Computed values

Crystal; Symmetry; Case; Method; Remark; Result
gaseous Sb(NHMe)3⁺; -; doublet, cation of: tris(methylamido)antimony; ωB97X-D3(BJ); -; "Hirshfeld charge on the Sb atom 0.63 e; least positive Hirshfeld charge on one methylamido ligand 0.00 e; most positive Hirshfeld charge on one methylamido ligand 0.37 e; Hirshfeld spin population on the Sb atom 0.03; lowest Hirshfeld spin population on one methylamido ligand 0.01; highest Hirshfeld spin population on one methylamido ligand 0.95"
trigonal Ta2C; P-3m1, no. 164; Hf atom occupying a Ta lattice site (Hf(Ta)), rich limits set by the pure elements or spontaneous vacancies, ignoring other compounds; r²SCAN; not checked against measurements; "solution energy (Ta-rich, Hf from bulk Hf) -0.09 eV; solution energy (C-rich, Hf from bulk Hf) -1.19 eV"